Computed values

At the DFT (r2SCAN) level, S solute atom at the [001] symmetric tilt Σ5 (210) grain boundary in face-centred cubic Au (area per solute atom of 0.76 nm²) (remark: not checked against measurements) shows a free-surface segregation energy from a substitutional site in bulk Au (negative if bound) (solute at its most stable site on either fracture surface) of -2.11 eV.